Computed values

crystal  symmetry  method  result
AlCu3Sc4  P4/mmm  r²SCAN  average Bader volume per Sc atom 11.9 Å3; average Bader volume per Cu atom 22.7 Å3; average Bader volume per Al atom 25.9 Å3
Ga3RhTa2  P6_3/mmc  r²SCAN  DOS(EF) 0.51 per eV per atom
La2SrBaSe4  P2/m  r2SCAN+rVV10  average Ba Bader charge 1.28 e; average Sr Bader charge 1.44 e; average La Bader charge 1.64 e; average Se Bader charge -1.50 e
C12H10N2O  Pc  r2SCAN+rVV10  shear modulus of elasticity 6.2 GPa; Young's modulus of elasticity 16.0 GPa; Poisson ratio 0.29; mass per unit volume 1.43 g/cm^3; bulk modulus 12.2 GPa; A^U 3.2